Q: What does r2SCAN give for tetragonal Ti2AuAl2 (space group P4/mbm, #127)?
A: The energy of formation is -0.44 eV/atom.

Task: estimate the r2SCAN+rVV10 shifted to the HSE06 gap result for triclinic C26H34I2N6Ni (space group P-1, #2).
Answer: onset of direct absorption at 1 per μm 3.66 eV, computed onset above band gap 0.10 eV, onset of direct absorption at 10 per μm 4.83 eV, direct absorption at 589 nm 0.00 per μm and efficiency of an ideal solar cell 0.5 μm thick by direct absorption 0.3 %

Q: What does HSE06 give for cubic Rb2UPuSe6 (space group Fm-3m, #225)?
A: The computed gap of one spin is 1.80 eV.

Task: estimate the r2SCAN+rVV10 shifted to the HSE06 gap result for monoclinic La2I5 (space group P21/m, #11).
Answer: refractive index at long wavelengths 2.55, electronic permittivity 6.52, refractive index at 589 nm 2.31, birefringence at long wavelengths 0.333, birefringence at 589 nm 0.190 and onset of direct absorption at 1 per μm 0.88 eV

Q: What does r2SCAN+rVV10 give for triclinic C16H10N4O2 (space group P-1, #2)?
A: The mean Bader basin volume (C) is 10.0 Å³, the mean Bader basin volume (H) is 6.4 Å³, the mean Bader basin volume (O) is 18.4 Å³ and the mean Bader basin volume (N) is 12.6 Å³.

Task: estimate the r2SCAN+rVV10 result for tetragonal Tl2NbBr4F2 (space group I4/mmm, #139).
Answer: largest spin moment within a sphere 0.39 μB

Task: estimate the r2SCAN result for tetragonal SrLaMgIn (space group P4mm, #99).
Answer: width of hyperbolic range 0.00 eV and mean interband ε2 from 800 to 2500 nm 37

Q: What does r2SCAN shifted to the HSE06 gap give for monoclinic CaLa2TiO6 (space group P21/c, #14)?
A: The refractive index at long wavelengths is 2.08, the electronic permittivity is 4.33, the refractive index at 589 nm is 2.13, the birefringence at long wavelengths is 0.041, the birefringence at 589 nm is 0.044 and the Abbe number is 33.

Q: What does r2SCAN give for tetragonal ordered Ta0.5Nb0.5Al3 (space group P4/mmm, #123)?
A: The mean Bader charge (Ta) is -1.22 e, the mean Bader charge (Nb) is -0.61 e and the mean Bader charge (Al) is 0.31 e.

Q: What does r2SCAN give for orthorhombic LiAgS (space group Fddd, #70)?
A: The mean electron mass is 0.28 m_e.

Task: estimate the r2SCAN with spin–orbit coupling result for C7H14O6 (space group C2).
Answer: r2SCAN gap with the coupling 5.51 eV

Q: What does r2SCAN+rVV10 give for LiInSn2Cl6 (space group R3)?
A: The energy of formation is -1.29 eV/atom.

Q: What does r2SCAN+rVV10 give for triclinic (NH4)2Nd2(CO3)(C2O4)3·2H2O (space group P-1, #2)?
A: The nearest neighbours (H–O) is 0.98 Å, the nearest neighbours (N–H) is 1.03 Å, the nearest neighbours (C–O) is 1.25 Å and the nearest neighbours (Nd–O) is 2.42 Å.

Task: estimate the r2SCAN result for tetragonal Ni6AlGe (space group P4/mmm, #123).
Answer: plasma frequency 2.76 eV, rms Fermi velocity 2.15 ×10⁵ m/s, resistivity times mean free path 16.9 ×10⁻¹⁶ Ω m², lowest plasma frequency 2.67 eV, highest plasma frequency 2.80 eV and resistivity times mean free path along best axis 16.4 ×10⁻¹⁶ Ω m²

Q: What does r2SCAN+U shifted to the HSE06 gap give for monoclinic Li3MnSiO4(CO3) (space group P21/m, #11)?
A: The refractive index at long wavelengths is 1.71, the electronic permittivity is 2.92, the refractive index at 589 nm is 1.74, the birefringence at long wavelengths is 0.093, the birefringence at 589 nm is 0.107 and the Abbe number is 33.

Q: What does r2SCAN give for orthorhombic HfNbSb (space group Pnma, #62)?
A: The interband ε2 (0.5 eV) is 64, the interband ε2 (0.75 eV) is 39, the interband ε2 (1 eV) is 30, the interband ε2 (1.25 eV) is 25, the interband ε2 (1.5 eV) is 24 and the interband ε2 (2 eV) is 22.